{"formula": "SiH(CH3)3 on Mo(110) with 8.0 preadsorbed Cl atoms per nm²", "case": "1.12 nm² cell", "xc": "rev-vdW-DF2", "remark": "this method missed its lab check on clean surfaces", "adsorption energy (negative if bound) [eV]": -0.36}
{"formula": "TS2 of Si–Si bond oxidation by HO2⁻(aq), Si(SiH3)(OH)2–SiH3 silicon model cluster", "case": "no further explicit waters, etchant at 1 mol/L, multistep oxidation; at this point: Si-O forms, Si-Si breaks and O-O breaks", "xc": "B3LYP-D4/C-PCM", "Si-Si distance (bond to the leaving group) [Å]": 2.494, "magnitude of the imaginary frequency [cm-1]": 359}
{"formula": "dmbd (2,3-dimethylbutadiene) H-loss step Ru(dmbd)(CO)3* → Ru(CH3C(CH)C(CH2)CH3)(CO)3* + H* on Ru(10-15) precovered with 5.9 CO per nm²", "case": "1.69 nm² cell, dmbd: 2,3-dimethylbutadiene", "xc": "r2SCAN+rVV10//rev-vdW-DF2", "remark": "the same calculation in rev-vdW-DF2 missed its lab check on clean surfaces' barriers; the clean surface was searched harder than the layer", "energy of the transition state less that on the clean surface, both relative to the gas [eV]": 0.57}
{"formula": "cobalt aluminide (CoAl)", "sg": "Pm-3m, cubic", "case": "in tension along [100], other stresses relaxed", "xc": "r2SCAN meta-GGA", "remark": "run without spin, though a magnetic state lies lower at the highest stress; past the first instability in r2SCAN", "shortest Co-Co distance (among the unstrained crystal's neighbours, at the highest stress) [Å]": 2.5, "longest Co-Co distance (among the unstrained crystal's neighbours, at the highest stress) [Å]": 4.58, "shortest Al-Al distance (among the unstrained crystal's neighbours, at the highest stress) [Å]": 2.5, "longest Al-Al distance (among the unstrained crystal's neighbours, at the highest stress) [Å]": 4.58, "shortest Co-Al distance (among the unstrained crystal's neighbours, at the highest stress) [Å]": 2.89, "longest Co-Al distance (among the unstrained crystal's neighbours, at the highest stress) [Å]": 2.89}
{"formula": "alpha-cristobalite SiO2 (101) surface carrying 4.9 × 10¹⁴ single silanols/cm²", "case": "band of the C-H stretch of CH2 bonded to C and N (the 2nd highest in wavenumber of 3 such; one mode per cell) at the reacting site after the step O-H* + SiMe3(NC4H8) → O-SiMe2(NC4H8)* + CH4, 1.6 nm² cell", "xc": "rev-vdW-DF2", "remark": "not checked against measurements; the product may have lower forms", "infrared intensity (per cell, field normal to the surface) [km/mol]": 0.2}
{"formula": "4H-SiC", "sg": "P63mc", "case": "Sc on Si's site next to a vacancy of C, 4H polytype, charge -2, spin 1/2, on the hexagonal site of C and the quasi-cubic site of Si, about Cs symmetry, nucleus: Sc with 4 C at 2.18 to 2.95 Å, part of the defect and with the most spin", "xc": "r2SCAN on HSE06 geometries", "net spin on the atom (in its Voronoi cell) [electrons]": 0.212}
{"formula": "chlorine substituting for oxygen in amorphous gallium zinc oxide with Ga:Zn = 5:1", "case": "at an O site originally bonded to Ga at 1.81 Å, Ga at 1.92 Å, Zn at 2.02 Å, Fermi level at the conduction band minimum, against ½Cl2 and ½O2", "xc": "HSE06 (relaxed in HSE06)", "remark": "a learned potential made the glass; not checked against measurements; one site in one model", "formation energy (charge +1) [eV]": 2.78}
{"formula": "HfO2", "sg": "Pca21", "case": "Mg on Hf's site next to N on O's site, charge +2, spin 1/2, on the O site with 3 Hf at a mean 2.10 Å, about C1 symmetry, nucleus: O with 4 Hf at 2.10 to 2.34 Å, 3.63 Å from the atom with the most spin", "xc": "HSE06 hybrid DFT", "remark": "the electron may be partly the host's own", "principal ¹⁷O hyperfine value (smallest in size) [MHz]": -1.43, "principal ¹⁷O hyperfine value (middle in size) [MHz]": -1.46, "principal ¹⁷O hyperfine value (largest in size) [MHz]": -5.62, "core-polarization part of the isotropic ¹⁷O hyperfine coupling [MHz]": 0.97}
{"formula": "amorphous In-Ga oxide (In:Ga = 1:5)", "case": "O atom (bonded to 1 In and 3 Ga; 2.85 Å from the defect) at interstitial H (charge -1; as H on metal; nearest metals Ga at 1.7 Å, In at 1.8 Å, Ga at 2.3 Å, In at 2.8 Å and Ga at 3.6 Å)", "xc": "r2SCAN meta-GGA", "remark": "not checked against measurements; a learned potential made the glass; usually not the lowest form at this charge; without the cell's charged background, about 0.2 eV higher per unit of positive charge; with the core hole its sign may differ", "initial-state O 1s binding-energy shift (relative to its element's mean in the defect-free film) [eV]": 0.21, "initial-state O 1s binding-energy shift (relative to the same atom without the defect) [eV]": -0.07}
{"formula": "hydroxylated monoclinic ZrO2(001) with a bridging OH coverage of 7.5 per nm², in which 3.7 OH per nm² have been replaced by F", "case": "reaction OH(surface) + 1/2 F2(g) → F(surface) + 1/2 O2(g) + 1/2 H2(g), 1.07 nm² cell", "xc": "RPBE//r2SCAN+rVV10", "remark": "not checked against measurements", "mean reaction energy (from zero up to this coverage) [eV]": -0.90}
{"formula": "amorphous GaZnO_x (Ga/Zn = 1/5)", "case": "O atom (bonded to 4 Zn; 3.20 Å from the defect) at an O vacancy holding two H (charge +2; as one H on metal and a hydroxyl; the missing O was bonded to 4 Zn; nearest metals Zn at 1.9 Å, Zn at 1.9 Å, Zn at 2.3 Å, Zn at 2.9 Å and Zn at 3.1 Å)", "xc": "HSE06 on r2SCAN geometries", "remark": "such values missed their lab check; a learned potential made the glass", "quadrupole coupling C_Q of ¹⁷O [MHz]": 2.07}
{"formula": "adsorbate-free Rh (111) facet", "case": "surface Rh atom (bonded to 9 Rh, and to Ga of the adsorbate; level with the adsorbate-free surface's top heavy atom) beside intact adsorbed GaCl3, coverage 1.01 per nm²", "xc": "r2SCAN ΔSCF on r2SCAN+rVV10 geometries", "remark": "its lab check passed, but had no case like this; at best metastable, as a reacted form is lower", "core-level Rh 3d5/2 binding energy (from the Fermi level, calibrated to one measured line) [eV]": 306.99, "core-level Rh 3d5/2 binding-energy shift (relative to the substrate's own line) [eV]": -0.23, "initial-state part of the Rh 3d5/2 shift (relative to the substrate's own line) [eV]": -0.44, "final-state (screening) part of the Rh 3d5/2 shift (relative to the substrate's own line) [eV]": 0.21}
{"formula": "zinc orthostannate (Zn2SnO4)", "sg": "P4_122, tetragonal", "case": "chromium interstitial defect", "xc": "DD-RSH-CAM", "remark": "this charge state isn't settled", "distance from the Cr atom to its nearest neighbour, O (charge +4) [Å]": 1.70, "distance from the Cr atom to its nearest neighbour, O (charge +3) [Å]": 1.90}
{"formula": "hydroxylated wz-ZnO(0001) with 5.6 bridging OH per nm²", "case": "reaction O-SnBr3* + H2O → O-SnBr2(OH)* + HBr (co-reactant's ligand exchange; following O-H* + SnBr4 → O-SnBr3* + HBr; the grafted Sn is bonded to one O and one OH of the surface), 1.08 nm² cell", "xc": "HSE06-D3(BJ)//r2SCAN+rVV10", "remark": "not checked against measurements; the polar slab has an unscreened field; the reference surface relaxed to a lower form", "adsorption energy before reaction (negative if bound) [eV]": -1.31}
{"formula": "reaction RuCp2* → Ru(cyclo[CCHCHCHCH])(Cp)* + H* on Al/Ru-terminated RuAl(110)", "xc": "harmonic transition-state theory on rev-vdW-DF2", "remark": "this method missed its lab check on barriers", "log10 of the forward rate constant in s⁻¹ (200 °C)": 11.5, "log10 of the forward rate constant in s⁻¹ (300 °C)": 11.8, "log10 of the forward rate constant in s⁻¹ (400 °C)": 12.0, "log10 of the reaction probability per collision from the gas (300 °C)": 0.0}
{"formula": "wurtzite AlN", "sg": "P63mc", "case": "Tc on Al's site, charge -1, spin 5/2, about C3v symmetry, nucleus: N with 3 Al at 1.84 to 1.85 Å and 1 Tc at 2.14 Å, 2.14 Å from the atom with the most spin", "xc": "DD-PBE0 on HSE06 geometries", "isotropic ¹⁴N hyperfine coupling a [MHz]": 1.41, "axial ¹⁴N hyperfine coupling b (A∥ = a + 2b) [MHz]": -0.06, "quadrupole coupling eQVzz/h of ¹⁴N [MHz]": 0.34, "net spin on the atom (in its Voronoi cell) [electrons]": 0.169}
{"formula": "amorphous Si44O66 (SiOₓ, x = 1.5)", "case": "reaction Si-O + H2 → Si-H + H-O of one molecule with one Si-O bond, at one 1.6 Å bond picked as typical, with the attacked Si bonded to 4 O, and the leaving O to 2 Si at an angle of 156° to the bond", "xc": "r2SCAN+rVV10", "remark": "not checked against measurements; the glass is a bond-switching model", "energy of the molecule beside the bond before it reacts (relative to the free gas and the empty glass) [eV]": 0.20}
{"formula": "oxygen vacancy near the a-HfO2/a-Al2O3 interface", "case": "5.0 Å into the amorphous Al2O3 from interface 1, at a site bonded to 3 Al", "xc": "HISS", "remark": "one site in one model; a metastable level in HSE06; includes a wider rearrangement of the stack; a lower state of another sort isn't counted; not converged with the cell's size; an unsure charge correction; a lower structure may be missing; the same calculation in HSE06 missed its lab check", "transition level above valence band of amorphous HfO2 (+2/+1) [eV]": 4.53}
{"formula": "amorphous In-Ga-Zn oxide (In:Ga:Zn = 1:3:2)", "case": "In atom (with a share of the trapped electrons; neighbours O at 2.06, 2.24 and 2.30 Å; nearest metal In at 2.91 Å; 1.34 Å from the defect) at an O vacancy (charge 0; the missing O was bonded to 2 In and 1 Ga; nearest metals In at 1.3 Å, In at 1.8 Å, Ga at 2.9 Å, Zn at 3.3 Å and Zn at 3.5 Å)", "xc": "r2SCAN ΔSCF", "remark": "not checked against measurements; a learned potential made the glass", "core-level In 3d binding-energy shift (relative to its element's mean in the defect-free film) [eV]": -0.22}
{"formula": "Si(110) slab with every first-layer Si singly terminated by H", "case": "F atom (bonded to Si of the surface; one of 3 alike) of reacted ClF3 (split into Cl (on Si) and 3 × F (on Si)), coverage 0.80 per nm²", "xc": "r2SCAN ΔSCF on r2SCAN+rVV10 geometries", "remark": "other products may be lower", "core-level F 1s binding energy (from the vacuum level of the adsorbate-free surface, calibrated to one measured line) [eV]": 691.23}
{"formula": "an adlayer of CH3O on Ir(100)", "case": "1.19 nm² cell", "xc": "optB88-vdW//rev-vdW-DF2", "mean formation energy per adsorbate (0.8 per nm², against CH4(g), H2O(g) and H2(g)) [eV]": 0.51, "mean formation energy per adsorbate (2.5 per nm², against CH4(g), H2O(g) and H2(g)) [eV]": 0.51, "mean formation energy per adsorbate (4.2 per nm², against CH4(g), H2O(g) and H2(g)) [eV]": 0.55, "mean formation energy per adsorbate (5.0 per nm², against CH4(g), H2O(g) and H2(g)) [eV]": 0.57, "mean formation energy per adsorbate (6.7 per nm², against CH4(g), H2O(g) and H2(g)) [eV]": 0.60, "mean formation energy per adsorbate (7.6 per nm², against CH4(g), H2O(g) and H2(g)) [eV]": 0.73}
{"formula": "cubic yttrium(III) oxide", "case": "hafnium atom occupying an yttrium lattice site next to a silicon atom occupying an yttrium lattice site, charge -2, on the Y site with 6 O at 2.25 to 2.33 Å and the Y site with 6 O at 2.28 Å", "xc": "r2SCAN meta-GGA", "Bader charge of Y (one atom 3.3 Å from the defect's centre) [e]": 2.15, "Bader charge of O (one atom 3.3 Å from the defect's centre) [e]": -1.45, "Bader charge of O (one atom 3.4 Å from the defect's centre) [e]": -1.42, "Bader charge of Y (one atom 3.8 Å from the defect's centre) [e]": 2.07, "Bader charge of Y (one atom 4.1 Å from the defect's centre) [e]": 2.19, "Bader charge of O (one atom 4.4 Å from the defect's centre) [e]": -1.45}
{"formula": "the aqueous cleavage of the Sn-O bond of Sn(OH)2F-OSn(OH)3 (a cluster model of SnO2) by HF2⁻", "case": "3 further explicit waters, etchant at 1 mol/L, a path on which the metal first binds the new group", "xc": "ωB97M-V/SMD//B3LYP-D4", "remark": "this method missed its lab check; includes the metal's uptake of water; the metal may hold too few waters; forms with a further bridge, which can be much lower, were left out", "Gibbs energy of the reactant complex relative to the separated reactants (25 °C) [kJ/mol]": -104.9, "Gibbs energy of the first transition state relative to the separated reactants (Sn-F forms and H transfer, 25 °C) [kJ/mol]": -87.2, "Gibbs energy of the first intermediate relative to the separated reactants (with the bond whole and a new group other than water on the metal, 25 °C) [kJ/mol]": -133.7, "Gibbs energy of the second transition state relative to the separated reactants (Sn-F forms and H transfer, 25 °C) [kJ/mol]": -95.2, "Gibbs energy of the second intermediate relative to the separated reactants (with the bond whole and a new group other than water on the metal, 25 °C) [kJ/mol]": -174.9, "Gibbs energy of the third transition state relative to the separated reactants (Sn-O forms and Sn-O breaks, 25 °C) [kJ/mol]": -97.5}
{"formula": "Cp adsorbed on Si-terminated Mo5Si3(110)", "xc": "RPBE//rev-vdW-DF2", "remark": "the same calculation in rev-vdW-DF2 missed its lab check", "formation energy (against CH4(g) and H2(g)) [eV]": 6.73}
{"formula": "amorphous InGaZnO4 with 6.9 OH per nm²", "case": "Ti atom (in Cl2HOTi; bonded to O and 2 Cl, and to 2 O of the surface) of the adsorbed product of the step O-TiCl3* + H2O → O-TiCl2(OH)* + HCl (earlier: TiCl4 binds at O-H and loses Cl as HCl), coverage 0.86 per nm²", "xc": "r2SCAN ΔSCF on r2SCAN+rVV10 geometries", "remark": "its lab check passed, but had no case like this; one small patch, and a learned potential made the glass; the surface is metastable, as it has a lower form; its calibration, in a metal, may not carry over; the product may have lower forms; less sure, as electrons probably drifted into a level that the hole pulls down; less sure for a transition metal in a compound", "core-level Ti 2p3/2 binding energy (from the vacuum level of the adsorbate-free surface, calibrated to one measured line) [eV]": 462.75}
{"formula": "SiGe (F-43m) with S on 6.25% of the Ge sites (1.5×10²¹ cm⁻³)", "case": "ordered alloy, periodic array of neutral dopants, at the undoped r2SCAN lattice, no spin-orbit coupling", "xc": "LAK on r2SCAN geometries", "remark": "not checked against measurements; its carriers are neither clearly free nor bound; the conduction band edge is ill-defined", "shift on doping of the lowest level into which the conduction band edge splits [eV]": -0.375, "spectral weight of the lowest level into which the conduction band edge splits [%]": 57, "shift on doping of the second-lowest level into which the conduction band edge splits [eV]": 0.214, "spectral weight of the second-lowest level into which the conduction band edge splits [%]": 34}
{"formula": "aluminum arsenide (AlAs)", "sg": "F-43m, cubic", "case": "As recoil, bonded to 4 Al, 144-atom cell at 0 K, kicked along [0.75 0.4 1], 54° from pointing at a bonded neighbour, on a line that passes 1.4 Å from the As atom 3.8 Å ahead, one trajectory after a recoil of 17.2 eV", "xc": "PBEsol on r2SCAN geometries", "remark": "not checked against measurements", "energy stored in the relaxed damage [eV]": 6.62}
{"formula": "HfF4(100) surface", "case": "ligand transfer F* + Zn(C2H5)2 → C2H5* + ZnF(C2H5), which hands C2H5 to a top Hf atom (originally bonded to 6 F), 1.52 nm² cell", "xc": "r2SCAN+rVV10", "remark": "this method missed its lab check on barriers; a higher saddle may lie on the way; the barrier may be largely the molecule's release from another site", "activation barrier (from the adsorbed state) [eV]": 0.10, "transition-state energy (relative to the separated reactants) [eV]": -0.78, "reverse barrier (from the adsorbed products) [eV]": 0.37, "overall barrier (largest rise from any state to a later one, desorption included) [eV]": 2.01}
{"formula": "hydroxylated anatase TiO2 (001) facet with 4.7 singly coordinated OH groups per nm²", "case": "O atom (in C3H6O; bonded to C, and to Ti of the surface; accepting an H bond from O) of reacted acetone (turned into C3H7O2 (with OH from the slab, on Ti)), coverage 0.78 per nm²", "xc": "PBEsol ΔSCF on r2SCAN+rVV10 geometries", "remark": "the real surface's full reconstruction is left out; other products may be lower", "core-level O 1s binding energy (from the vacuum level of the adsorbate-free surface, calibrated to one measured line) [eV]": 536.86, "core-level O 1s binding-energy shift (relative to the substrate's own line) [eV]": 1.17}
{"formula": "Si on the Hf sublattice at the 180° domain boundary on (010) in polar orthorhombic HfO2 (Pca2_1, No. 29)", "case": "with the tetragonal pattern kept and the polar layers in register, at -2% biaxial strain across the polar axis, charge 0, defect at (0, 0, 0) of the non-polar parent's cell, one defect per 52 Å² of wall", "xc": "r2SCAN+rVV10", "remark": "not checked against measurements; the wall slides freely from some places; the wall is held partway through a step, so it depends on the defects' spacing", "binding energy to the wall (positive if they attract) [eV]": 0.714}
{"formula": "gallium(III) nitride (GaN)", "case": "boron atom occupying a gallium lattice site next to a scandium atom occupying a gallium lattice site, charge +1, spin 1/2, about Cs symmetry", "xc": "r2SCAN on HSE06 geometries", "net spin on all the B atoms [electrons]": 0.00, "net spin on all the Ga atoms [electrons]": -0.02, "net spin on all the N atoms [electrons]": 1.02, "net spin on all the Sc atoms [electrons]": 0.00}
{"formula": "h-boron nitride", "case": "hydrogen interstitial defect, net spin 1 μB at charge 0 and 0 μB at charge -1", "xc": "HSE06 + one-dimensional multiphonon theory", "remark": "one charge is never the lowest (negative U); the carrier moves to other atoms on the way, and a lower barrier may exist; other routes probably dominate; such values missed their lab check badly, and real capture can be far faster", "direct multiphonon capture cross-section at 300 K (hole capture at charge -1) [cm²]": 1.9e-19, "direct multiphonon capture cross-section at 150 K (hole capture at charge -1) [cm²]": 2.7e-19, "direct multiphonon capture cross-section at 450 K (hole capture at charge -1) [cm²]": 2.2e-19, "direct multiphonon capture coefficient at 300 K (hole capture at charge -1) [cm³/s]": 1.4e-12, "activation energy of the capture cross-section near 300 K (hole capture at charge -1) [eV]": 0.00}